Computed values

Formula  Case  Method  Remark  Result
α-cristobalite SiO2(101) with 4.9 single silanols per nm²  band of the rock of CH3 bonded to Al (the higher in wavenumber of 2 such; 3 modes per cell) at the reacting site after the step O-SiMe3* + [AlMe2(OiPr)]2 → O-Al2Me3(OiPr)2* + SiMe4 (earlier: SiMe3(NMe2) binds at O-H and loses NMe2 as HNMe2), 1.6 nm² cell  rev-vdW-DF2  such values missed their lab check in r2SCAN+rVV10; the product may have lower forms; less sure, as it couples to atoms that were held  harmonic wavenumber (intensity-weighted mean) 717 cm-1
amorphous InGaZnO4 with 6.9 OH per nm²  band of the bend of OH bonded to Ga and In (the 3rd highest in wavenumber of 3 such; one mode per cell) at the reacting site after the step O-H* + MoO2Cl2 → O-MoO2Cl* + HCl, 1.2 nm² cell  rev-vdW-DF2  such values missed their lab check in r2SCAN+rVV10; one small patch, and a learned potential made the glass; the product may have lower forms  harmonic wavenumber 646 cm-1
adsorbate-free Si(111)-2×2 surface with adatoms  gain peak (mostly the symmetric Ge-H stretch of GeH3 bonded to Si) in the infrared difference spectrum (after less before, reacting groups only, field normal to the surface, 20 cm-1 line width) of the step Ge2H6(g) → GeH3* + GeH3* (at an adatom and the nearest rest atom (bare Si and bare Si)), lateral cell size 1.5 nm²  r2SCAN+rVV10  the product may have lower forms  harmonic wavenumber 2119 cm-1
Mo(110) (clean)  band of the symmetric Mo-C stretch of CH3 bonded to three Mo (one mode per cell) at the reacting site after the step AlMe2(OiPr) → AlMe(OiPr)* + Me*, lateral cell size 1.1 nm²  r2SCAN+rVV10  such values missed their lab check in r2SCAN+rVV10; the product may have lower forms  harmonic wavenumber 410 cm-1
β-Si3N4(0001) with 6.0 OH and 6.0 NH per nm²  band of the antisymmetric C-H stretch of CH3 bonded to Si (6 modes per cell) at the reacting site after the step O-H* + SiMe3(NMe2) → O-SiMe3* + HNMe2, 1.5 nm² cell  rev-vdW-DF2  such values missed their lab check in r2SCAN+rVV10; the product may have lower forms  harmonic wavenumber (intensity-weighted mean) 3006 cm-1
hydroxylated (-111) surface of monoclinic HfO2 with 2.3 terminal OH/nm² and 2.3 bridging OH/nm²  band of the antisymmetric Hf-O stretch of O bonded to three Hf and Ru (mixed with the Hf-O stretch of O bonded to two Hf and Ru; the lower in wavenumber of 2 such; 2 modes per cell) at the reacting site after the step O-H* + RuCp2 → O-Ru(C5H5)* + CpH, lateral cell size 1.3 nm²  rev-vdW-DF2  such values missed their lab check in r2SCAN+rVV10; the product may have lower forms  harmonic wavenumber (intensity-weighted mean) 515 cm-1
diamond-cubic Ge  substitutional B impurity neighboring a substitutional N impurity (B_Ge–N_Ge), at the measured lattice, charge 0, C3v symmetry, local vibrational mode: the 3rd highest of 3  DFT-PBEsol  -  harmonic wavenumber (64-site cell, one k-point) 318 cm-1
H/Si0.5Ge0.5(100)-(2×1) with two H per dimer (one on each atom)  band of the antisymmetric N-C stretch of CH3 bonded to N (3 modes per cell) at the reacting site after the step Si-H* + Hf(NMe2)4 → Si-Hf(NMe2)3* + HNMe2, lateral cell size 1.2 nm²  r2SCAN+rVV10  one random arrangement of the alloy; the product may have lower forms  harmonic wavenumber (intensity-weighted mean) 1183 cm-1